First-principles data

crystal & functional & remark & hopping diffusion barrier in the easiest direction [eV] \\
\hline
a single Mo adatom on one layer of pseudomorphic Re on Ru(0001) & GGA-PBEsol & not checked against measurements; the added element's arrangement is assumed & 0.505 \\